Calculated properties

Crystal	Symmetry	Method	dip position in the reflection spectrum [nm]	Reflectivity at the bottom of the spectral dip [%]
BaMgSn<sub>6</sub>	P4/mmm, tetragonal	r2SCAN	440	58